DFT results

According to r2SCAN+rVV10, Fd-3m NdMg2(111) on P63/mmc Mg(10-10) has a work of separation of 1.79 J/m², a shortest distance across of 3.04 Å and a contact potential of -0.346 eV.